DFT results

RPBE//r2SCAN+rVV10 predicts that the reaction O-H* + SiMe3(OMe) → O-SiMe3* + MeOH (first ligand exchange) on hydroxylated monoclinic HfO2(-111), with 2.3 terminal OH and 2.3 bridging OH per nm² (1.31 nm² cell) (remark: not checked against measurements) has an adsorption energy of the reactant before it reacts (negative values mean binding) of 0.31 eV, an E_rxn (separated products vs. separated reactants) of 0.33 eV, a reaction energy at the most stable site found, from separated reactants to separated products of 0.22 eV, a reaction energy to the adsorbed product state, referenced to the separated reactants, before desorption of 0.05 eV and a desorption energy E_des (gaseous product) of 0.28 eV.
transition-state theory on optB88-vdW//r2SCAN+rVV10 gives the reaction O-[C5H13O2Si]* + MoCl5 → O-MoCl4* + [C5H13O2Si]Cl at a full inhibitor layer of trimethoxy(propyl)silane (bound by Si(nPr)(OMe)3 + H* → SiC5H13O2* + CH4O; 1.8 per nm²) on TiN(111) ending in a complete oxygen layer at the would-be nitrogen sites, with every third O atom bonded to H (1.62 nm² cell, gas at 10 Pa) (remark: not checked against measurements; each molecule is taken to wait as the bound ion; the adsorbed precursor is ionized, so this holds only at about one per cell; with estimated vibrations) a log10 k_fwd (k_fwd in s⁻¹, adsorbed reactant) at 400 °C of -3.4.
HSE06 predicts that Pb_S point defect in suspended monolayer 2H-MoS2 (remark: such sites, shapes and spins missed their lab check) has a N_↑ − N_↓ (q = +2) of 0.0 Bohr magnetons, a nearest-neighbor distance of the Pb atom (to S) in the +2 charge state of 3.00 angstrom, a net atomic charge of Pb from Bader analysis, charge state +2 of 0.92 e, a N_↑ − N_↓ (q = +1) of 1 Bohr magnetons, a nearest-neighbor distance of the Pb atom (to Mo) in the +1 charge state of 3.15 angstrom and a net atomic charge of Pb from Bader analysis, charge state +1 of 0.79 e.
rev-vdW-DF2//r2SCAN+rVV10 predicts that the reaction Li* + F* + NH3(g) → Li vacancy + LiF(NH3)(g) at a top Li atom (originally bonded to 5 F) on LiF(100) (1.18 nm² cell) (remark: not checked against measurements) has an overall reaction energy per atom removed of 2.94 eV.
RPBE//r2SCAN+rVV10 predicts that the reaction Al(acac)2* + F* + Hacac(g) → Al(acac)3* + HF(g) at a top Al atom (originally bonded to 4 F and 2 O) on a-AlOF (in a rebuilt form of the surface, 1.39 nm² cell) (remark: not checked against measurements; a state may be metastable; crowded by its periodic images; one site of one small amorphous model) has a reaction energy for uptake of the ligand of 1.57 eV.
rev-vdW-DF2 gives cyclo[CH2CH2CH2CHCHCH] in the adsorbed state on the (210) facet of TiSi terminated by silicon (Miller indices for b < c < a) a nearest-neighbour C_ads–Ti_surf distance of 2.45 angstrom, a nearest-neighbour C_ads–Si_surf distance of 2.03 angstrom and a longest C-C bond length in the adsorbate of 1.53 angstrom.
ωB97M-V//r2SCAN+rVV10 gives the reaction C-H* + SiMe3(NMe2) → C-SiMe3* + HNMe2 (ligand exchange on a hydrogen-ended surface) on diamond(111), with one H on each top C atom (0.88 nm² cell) (remark: not checked against measurements) an adsorption energy of the reactant before it reacts (negative values mean binding) of -0.60 eV, an E_rxn (separated products vs. separated reactants) of 1.31 eV, a reaction energy to the adsorbed product state, referenced to the separated reactants, before desorption of 0.89 eV and a desorption energy E_des (gaseous product) of 0.42 eV.
CCSD(T)//PBE0-D3(BJ) predicts that the gas-phase reaction AlMe2(OiPr) → AlMe2(OH) + propene (remark: not checked against measurements) has a one-step activation enthalpy at 298 K of 267.5 kJ/mol.
PBEsol ΔSCF on r2SCAN+rVV10 geometries gives a Cl atom (in Cl3Hf; bonded to Hf, and to 2 Mo of the surface) of the adsorbed product of the step HfCl4 → HfCl3* + Cl* on Mo(110), with half a layer of O in threefold hollows (2×1) (coverage 0.89 per nm²) (remark: its lab check passed, but had no case like this; the product may have lower forms) a Cl 2p3/2 binding energy (referenced to the Fermi level, calibrated to one measured line) of 198.85 eV.
LAK predicts that Zr3Cu4Si4 (space group Immm) (r2SCAN structure, axes a < b < c) has an average carrier speed at the Fermi level of 4.52 ×10⁵ m/s.
r2SCAN on r2SCAN+rVV10 geometries gives a surface O atom (bonded to 2 H; donating an H bond to F, donating an H bond to O; 1.0 Å above the adsorbate-free surface's top heavy atom) beside reacted XeF2 (split into Xe (with no bond to the surface) and 2 × F (on Si)) on silicon (100) surface (2×1) whose dimers each carry one hydrogen atom and one OH group, with all the groups on the same side of the row (coverage 0.85 per nm²) (remark: other products may be lower) a net Bader charge of the oxygen atom in the ground state of -1.30 e and a Bader charge on core-ionised O, counting the hole's positive charge of -0.99 e.
rev-vdW-DF2 predicts that F adlayer on the Si-terminated NiSi2(111) surface (1.15 nm² cell) has an electron work function at a surface coverage of 7.8 nm⁻² of 6.82 eV and a mean Bader partial charge summed over each adsorbate, at 7.8 adsorbates per square nanometer of -0.84 e.
PBEsol (partly with r2SCAN force constants) + T-matrix and Boltzmann transport gives V_O in β-gallia (threefold (two octahedral Ga neighbors) O site, neutral, 1e20 defects/cm³, 300 K, relaxation-time approximation) (remark: the same calculation in r2SCAN missed its lab check; a lower structure may have been missed; this charge state may not be the stable one) a phonon frequency f_50 at 50% of the accumulated κph of 2.3 THz and a phonon mean free path Λ corresponding to a normalized cumulative thermal conductivity of 50% of 44 nm.
PBE0-D3(BJ)//ωB97X-D3(BJ) predicts that the pre-reaction complex of the gas-phase reaction Si(CH3)3(OCH3) + Si(OH)(OSiH3)3 → Si(OH)(CH3)3 + Si(OCH3)(OSiH3)3 (singlet; second reactant: a molecular model of a lone silanol; surface modeled: silica) (remark: not checked against measurements) has a H_rel (298 K, separated reactants as zero) of -44.5 kJ/mol.
PBE0-D3(BJ)//ωB97X-D3(BJ) predicts that H-atom loss on electron ionization of gaseous CHI2 (products: CI2⁺ + H + 2 e⁻) (remark: not checked against measurements) has a thermochemical threshold at 0 K of 11.95 eV.
scalar-relativistic r2SCAN gives the Ni + Se system (two neutral atoms in free space) (lowest electronic state found, classical scattering by the repulsive part of the potential, Ni striking Se at rest, by laboratory energy) (remark: not checked against measurements) a nuclear stopping cross-section εn at an incident energy of 174 eV of 305 eV Å², a nuclear stopping cross-section εn at an incident energy of 523 eV of 590 eV Å², a nuclear stopping cross-section εn at an incident energy of 1743 eV of 1080 eV Å² and a nuclear stopping cross-section εn at an incident energy of 5230 eV of 1650 eV Å².
harmonic transition-state theory on r2SCAN+rVV10//rev-vdW-DF2 gives the scission of chain-like *C6 into *CCCCC and *C on the (211) facet of Rh (chain-C6: a chain of bare carbon atoms) (remark: the same calculation in rev-vdW-DF2 missed its lab check on barriers; the slab's lower magnetic state isn't used) a log₁₀ of the forward rate constant kf (s⁻¹) at 200 °C of 1.6, a log₁₀ of the forward rate constant kf (s⁻¹) at 300 °C of 3.7, a log₁₀ of the forward rate constant kf (s⁻¹) at 400 °C of 5.1 and a log10 of the reverse rate constant in s⁻¹ at 300 °C, per site at unit coverages of -0.4.
transition-state theory with Eckart tunneling on ωB97M-V//ωB97X-D3(BJ) gives the gas-phase oxidative addition RhCl(PF3)2 + CH3CH2I → Rh(C2H5)ClI(PF3)2 (remark: this method missed its lab check on rates; may be far slower at low pressure; backside and radical paths weren't searched) a log10 of the per-collision reaction probability at 100 °C in the high-pressure limit of -7.5, a log10 of the per-collision reaction probability at 200 °C in the high-pressure limit of -7.2, a log10 of the per-collision reaction probability at 300 °C in the high-pressure limit of -7.0 and a log10 of the per-collision reaction probability at 400 °C in the high-pressure limit of -6.8.
optB88-vdW//rev-vdW-DF2 predicts that adsorbed AlI on Al/Rh-terminated RhAl(110) (remark: the same calculation in rev-vdW-DF2 missed its lab check on binding energies) has an adsorption free energy in the harmonic approximation at 200 °C and 10 Pa of -1.79 eV, an adsorption free energy in the harmonic approximation at 300 °C and 10 Pa of -1.54 eV and an adsorption free energy in the harmonic approximation at 400 °C and 10 Pa of -1.30 eV.
PBEsol on HSE06 geometries predicts that an O vacancy (charge 0; 1.7 Å into the amorphous ZrO2 from the interface; nearest its centre are Al at 1.6 Å, Zr at 2.2 Å and Zr at 2.2 Å) in a stack of amorphous ZrO2/amorphous Al2O3 heterostructure (remark: atoms' shifts narrowly missed their lab check; one small model of the interface) has a defect-induced O 1s XPS binding energy shift in the initial-state approximation, averaged over 2 atoms located 3.0 Å from the center of the defect of 0.06 eV, an initial-state contribution to the defect-induced O 1s binding-energy shift of an atom 3.1 Å from the defect's center of -0.05 eV, an initial-state contribution to the defect-induced O 1s binding-energy shift of an atom 3.2 Å from the defect's center of -0.01 eV, an initial-state contribution to the defect-induced O 1s binding-energy shift of an atom 3.3 Å from the defect's center of -0.52 eV, a defect-induced O 1s XPS binding energy shift in the initial-state approximation, averaged over 2 atoms located 3.5 Å from the center of the defect of 0.05 eV and an initial-state contribution to the defect-induced Al 2p binding-energy shift of an atom 3.6 Å from the defect's center of -0.01 eV.
ωB97X-D3(BJ) gives gaseous YOBr⁻ (doublet, anion of: bromooxoyttrium) a q_Hirshfeld(Y) of 0.13 e, a q_Hirshfeld(O) of -0.69 e, a q_Hirshfeld(Br) of -0.45 e, an integrated spin density on the Y atom (Hirshfeld partitioning) of 0.97, an integrated spin density on the O atom (Hirshfeld partitioning) of 0.00 and an integrated spin density on the Br atom (Hirshfeld partitioning) of 0.03.
rev-vdW-DF2 predicts that a single tungsten solute atom on a substitutional site 5.4 Å below the (100) surface of copper (remark: this method missed its lab check on pure metals) has a W-for-Cu substitution energy vs. solid tungsten and copper of 2.01 eV.
RPBE//rev-vdW-DF2 predicts that the reaction cyclo[CH(O)CHCHCHCHCH]* → C6H6* + O* on Ru(10-11) has a forward barrier Ea,fwd, referenced to the adsorbed reactant of 0.48 eV.
B2GP-PLYP-D3(BJ)//ωB97X-D3(BJ) predicts that gaseous Ir(SiH3)(CO) (name: carbonyl(silyl)iridium) (remark: not checked against measurements; includes a large, rough spin-orbit shift) has an electron affinity (adiabatic) of 1.93 eV.
rev-vdW-DF2 gives CH3CCHCCH2 adsorbed on the O-precovered Al-terminated θ-CuAl2(001) surface (10.9 O atoms/nm²) (1.46 nm² cell) (remark: this method missed its lab check on clean surfaces; the surface itself rearranges; the layer rearranges into a higher form than its reference, and a lower one may exist; the layer has a lower arrangement that the search missed; may include a further rebuilding of the surface) a formation energy referenced to gas-phase CH4 and H2 of 4.57 eV and an adsorption energy difference from the bare surface (positive if weaker) of 0.11 eV.
r2SCAN+rVV10 with PBEsol's Born charges and ε∞ predicts that perovskite SrTiO3:Ba (5 Ba_Sr per 8 f.u.) (one quasi-random cell, stress-free, space group Cm, pseudocubic axes a ≤ b ≤ c, single domain at 0 K and fixed strain) (remark: this method missed its lab check; seems to include a switch that may be irreversible; the cell is polar, so this may be a frozen ferroelectric's response; omits the quantum motion that keeps real SrTiO3 non-polar) has a differential permittivity along a averaged over fields from −1 to +1 MV/cm of 270, a P_ind at 1 MV/cm along the less polarizable of +a and −a of 5.53 μC/cm2, an ESD at 1 MV/cm along a (stiffer bias polarity) of 2.53 J/cm³, a ΔPa at E = 1 MV/cm (softer polarity) of 42.19 μC/cm2 and a capacitive energy density at an a-axis electric field of 1 MV/cm with the softer polarity of 4.45 J/cm³.
transition-state theory on RPBE//r2SCAN+rVV10 predicts that the reaction O-Ti(OiPr)3* + H2O → O-Ti(OH)(OiPr)2* + iPrOH (co-reactant's ligand exchange; following O-H* + Ti(OiPr)4 → O-Ti(OiPr)3* + iPrOH; the grafted Ti is bonded to one O and one OH of the surface) on amorphous InGaZnO4 with 6.9 OH groups per square nanometer (1.16 nm² cell) (remark: r2SCAN+rVV10 missed its lab check on barriers; one patch of a glass that a learned potential made; the products lie above the transition state) has a log10 of the reaction rate per free site in s⁻¹ from the gas at 1 Torr and 200 °C of 0.3, a log10 of the reaction rate per free site in s⁻¹ from the gas at 1 Torr and 300 °C of 0.6, a log10 of the reaction rate per free site in s⁻¹ from the gas at 1 Torr and 400 °C of 0.8, a log10(k/s⁻¹) from the adsorbed state at 100 °C of 3.6, a log10(k/s⁻¹) from the adsorbed state at 200 °C of 5.5 and a log10(k/s⁻¹) from the adsorbed state at 300 °C of 6.8.
RPBE on rescaled r2SCAN geometries gives a free-standing 1.32 nm diameter [100] nanowire of Ta (space group Im-3m) (25 atoms per repeat) (remark: functionals differ widely on its moments) a density of states at the Fermi level of 1.48 states/(eV atom).
r2SCAN+rVV10//rev-vdW-DF2 gives an adlayer of atomic P on Pt(111) (1.29 nm² cell) an average formation energy per adsorbed species at 0.8 per square nanometre, relative to PH3 and H2 in the gas phase of -2.55 eV, an average formation energy per adsorbed species at 2.3 per square nanometre, relative to PH3 and H2 in the gas phase of -2.42 eV, an average formation energy per adsorbed species at 4.7 per square nanometre, relative to PH3 and H2 in the gas phase of -2.29 eV, an average formation energy per adsorbed species at 5.4 per square nanometre, relative to PH3 and H2 in the gas phase of -2.17 eV, an average formation energy per adsorbed species at 6.2 per square nanometre, relative to PH3 and H2 in the gas phase of -2.02 eV and an average formation energy per adsorbed species at 7.0 per square nanometre, relative to PH3 and H2 in the gas phase of -1.89 eV.
rev-vdW-DF2//r2SCAN+rVV10 predicts that the etch step *TiF + *O + HF(g) + HF(g) → *TiF-F + *O-H + HF(g) (HF splitting its H-F bond over TiF and O, with a second HF as the proton's relay) on fluorinated rutile TiO2(110) (5.2 terminal F/nm², 5.2 bridging F/nm²) (1.15 nm² cell) (remark: not checked against measurements; a better way to the gas may need less; sensitive to the slab's thickness; the surface is metastable, as it has a lower form) has a desorption energy of the product molecule of 0.32 eV.
r2SCAN+rVV10 gives the reaction PH3(g) → PH2* + H* (dissociative adsorption; PH2 goes to the Si atom and H to the C atom) at an atom of a step's edge and a top atom bonded to it (bare C and bare Si) on 4H-SiC(0001) with single-bilayer steps and hydrogen passivation everywhere but the reaction site (2.62 nm² cell) (remark: not checked against measurements) an adsorption energy of the reactant before it reacts (negative values mean binding) of -1.09 eV and a reaction energy relative to the separated reactants of -3.18 eV.
r2SCAN gives a vacant O site with chlorine introduced, located close to where amorphous Al2O3 meets the (001) face of bixbyite In2O3 (0.1 Å into the amorphous Al2O3 from interface 1) (remark: one site in one model; shallow levels aren't counted) an energetically favoured charge state throughout the energy gap of In2O3 in the bixbyite structure of 1 e.